the Σ7 (321)[-111] symmetric tilt grain boundary in bcc Mo was studied in DFT (r2SCAN), where its nearest-neighbor Mo-Mo distance (shortest) equals 2.50 Å.
The As interstitial in zinc-blende Ge0.5Si0.5 was studied in DD-RSH-CAM (remark: a lower state may be missing; this method missed its lab check), where its highest stable charge state equals 1 e and its lowest stable defect charge state equals -1 e.
A Cl atom (in ClSi; bonded to Si) of reacted SiH3Cl (split into ClSi (on Ir) and 3 × H (on Ir)) on clean (111) surface of iridium (adsorbate coverage of 0.98 per nm²) was studied in r2SCAN on r2SCAN+rVV10 geometries (remark: other products may be lower), where its net Bader charge of the chlorine atom in the ground state equals -0.73 e, its Bader charge on core-ionised Cl, counting the hole's positive charge equals -0.06 e and its screening electrons gained by the adsorbate with the core hole (Bader count, which overstates charge transfer) equals 0.81.
Within hybrid DFT (HSE06), cubic zirconium trialuminide (structure optimized with r2SCAN) is found to have a Sharvin conductance per unit area through the (001) plane of 0.764 ×10¹⁵ S/m², a Sharvin conductance per unit area through the (110) plane of 0.763 ×10¹⁵ S/m² and a Sharvin conductance per unit area through the (111) plane of 0.756 ×10¹⁵ S/m².
barium-doped ZrO2 in the polar Pca2_1 phase, Ba on 3.12% of cation sites with compensating V_O on 1.56% of O sites ((001) film, equibiaxial strain 0%, one SQS realization, cell contents Zr31BaO63) was studied in DFT (LDA) (remark: not checked against measurements), where its calculated E_gap (counting any defect levels) equals 3.70 eV.
A Ga atom (bonded to 4 O at 1.80 to 1.92 Å; 1.0 Å into the β-Ga2O3 from the interface) in a stack of a-SiO2/β-Ga2O3(001) was studied in PBEsol ΔSCF on HSE06 geometries (remark: atoms' shifts narrowly missed their lab check; one small model of the interface), where its Ga 2p binding energy shift with respect to the average peak position within the β-Ga2O3 equals 0.32 eV, its initial-state part of the Ga 2p shift (relative to the mean line inside the β-Ga2O3) equals 0.14 eV and its final-state (screening) part of the Ga 2p shift (relative to the mean line inside the β-Ga2O3) equals 0.18 eV.
Within HSE06 on r2SCAN geometries, a Ga atom (bonded to 5 O; 3.82 Å from the defect) at interstitial H (charge -1; as a hydroxyl; nearest metals Zn at 2.4 Å, Ga at 2.5 Å, In at 2.5 Å, In at 3.0 Å and Ga at 3.2 Å) in amorphous mixed oxide of indium, gallium and zinc in the atomic proportions 2:2:1 (remark: such values missed their lab check; a learned potential made the glass; it may ionize in a larger cell; metals trap two of the electrons, and in HSE06 such forms are almost never as stable as charge +1) is found to have a C_Q (e²qQ/h) of ⁷¹Ga of -10.2 MHz.
A surface Si atom (bonded to 3 Si, and to Cl of the adsorbate; 0.3 Å below the adsorbate-free surface's top heavy atom) beside the adsorbed product of the step MoO2Cl2 → MoO2Cl* + Cl* on bare Si(100), with buckled dimers (p(2×2)) (coverage 0.85 per nm²) was studied in r2SCAN+rVV10 (remark: the product may have lower forms), where its min. Si-Si bond distance equals 2.35 Å, its largest bond length d(Si–Si) equals 2.41 Å and its r(Si_surf–Cl_ads) equals 2.07 Å.
Within HSE06 ΔSCF on r2SCAN geometries, a N-on-Se substitution adjacent to a N-on-Se substitution in 2H-tungsten diselenide (2H polytype, at the measured lattice, charge 0, atom: N with 3 W at 2.00 to 2.02 Å, part of the defect) (remark: such values missed their lab check) is found to have a N 1s BE shift referenced to the nitrogen-on-selenium defect with charge -1 of 0.68 eV.
The reaction O-H* + HfCl4 → O-HfCl3* + HCl at a full inhibitor layer of trimethoxy(propyl)silane (bound by Si(nPr)(OMe)3 + H* → SiC5H13O2* + CH4O; 2.5 per nm²), less one molecule per cell, on non-crystalline HfO2 with 6.7 surface OH groups per square nanometer (in-plane cell area 1.19 nm², pressure of the gas 10 Pa) was studied in transition-state theory on optB88-vdW//r2SCAN+rVV10 (remark: not checked against measurements; one patch of a glass that a learned potential made; with estimated vibrations), where its log10 of the net rate per site in s⁻¹ at 150 °C, ignoring competing reactions equals 3.7, its log10 of the net rate per site in s⁻¹ at 250 °C, ignoring competing reactions equals 4.1 and its log10 of the net rate per site in s⁻¹ at 350 °C, ignoring competing reactions equals 4.1.
Within r2SCAN + Boltzmann transport with a constant mean free path, InMgY [P-62m] (structure optimized with r2SCAN) (remark: this method missed its lab check; the mean Hall coefficient's sign depends on the scattering that is assumed; the bands' parts of the mean Hall coefficient nearly cancel, so unequal scattering could change even its sign; so anisotropic that a polycrystal's value can lie far from the mean) is found to have an ordinary Hall effect (OHE) coefficient in a weak a-axis magnetic field at 295 K (negative for electrons) of -42.9 ×10⁻¹⁰ m³/C, a low-field ordinary Hall coeff. (295 K, B ∥ c, n-type negative) of 39.0 ×10⁻¹⁰ m³/C and an ordinary Hall coefficient R0 in the weak-field limit at 295 K, averaged over directions (negative for electron-like carriers) of -15.6 ×10⁻¹⁰ m³/C.
An O atom (bonded to 2 In and 2 Zn; 3.14 Å from the defect) at an O vacancy holding one H (charge +1; as H on metal; the missing O was bonded to 3 In and 1 Zn; nearest metals In at 1.9 Å, Zn at 2.0 Å, In at 2.5 Å, In at 3.1 Å and Zn at 3.5 Å) in amorphous mixed oxide of indium, gallium and zinc in the atomic proportions 4:2:3 was studied in LAK on r2SCAN geometries (remark: such values missed their lab check; a learned potential made the glass), where its NQCC C_Q for ¹⁷O equals 2.66 MHz.
Within ωB97M-V/C-PCM//B3LYP-D4, the aqueous cleavage of the Si-O bond of Si(OSiH3)2(NH2)-OSiH3 (a cluster model of silicon oxynitride) by water (helped by H3PO4) (3 further explicit waters, etchant at 1 mol/L, associative path) (remark: this method missed its lab check) is found to have a ΔG(separated reactants → reactant complex) at 25 °C of 32.0 kJ/mol, a free energy of the Si–O bond-forming transition state TS1 relative to the isolated reactants at 25 °C of 39.5 kJ/mol, a G(first intermediate, adduct) − G(separated reactants) at 25 °C of 20.7 kJ/mol, a Gibbs free energy of the second transition state (H transfer) relative to the separated reactants at 25 °C of 32.7 kJ/mol, a Gibbs free energy change from the separated reactants to the second intermediate, an adduct, at 25 °C of 3.7 kJ/mol and a TS3 free energy vs. free reactants (H transfer with Si-O bond rupture, 25 °C) of 30.4 kJ/mol.
the aqueous cleavage of the Ge-Si bond of Ge(SiH3)3-SiH3 (a cluster model of SiGe) by OH⁻ (3 further explicit waters, etchant at 1 mol/L, direct path with no adduct) was studied in ωB97M-V/SMD//B3LYP-D4 (remark: this method missed its lab check; in ωB97M-V/SMD it lies below a neighboring minimum, so is no barrier from that side), where its relative Gibbs free energy of TS1 (Ge-O bond making, Ge-Si bond breaking, 25 °C, separated reactants = 0) equals 115.9 kJ/mol.
Within PBEsol on rescaled r2SCAN geometries, S at a vacancy trap on the Co sublattice of CoAl (cobalt aluminide) [Pm-3m] (S coordination: 8 Al + 6 Co) (remark: not checked against measurements; run without spin, though r2SCAN would give the crystal moments; the small cell strains the interstitial, raising its energy) is found to have a vacancy trapping energy of interstitial sulfur neglecting zero-point energy (positive when trapping is favorable) of 3.39 eV and an energy released when the vacancy captures an interstitial S atom (positive if exothermic, with r²SCAN zero-point correction) of 3.44 eV.
Within CCSD(T)//PBE0-D3(BJ), the gas-phase reaction Pd(Me-amd)2 + H2O → Pd(OH)(Me-amd) + HMe-amd (Me-amd: N,N'-dimethylacetamidinato) (remark: not checked against measurements) is found to have an enthalpy of reaction at 298 K of 147.9 kJ/mol.